Computed values

According to r2SCAN ΔSCF on HSE06 geometries, a Si atom (bonded to 3 Si at 2.37 to 2.41 Å; 0.0 Å from the defect's centre; 1.0 Å into the Si from the interface) at a Si dangling bond (backed by three Si) (charge -1; 1.0 Å into the Si from the interface) in a stack of nitrided SiO2 on Si(001) (remark: atoms' shifts narrowly missed their lab check; one small model of the interface; the frozen core made Si's shifts 12% too large in test molecules) has a change in the same atom's Si 2p binding energy on introducing the defect of -1.51 eV.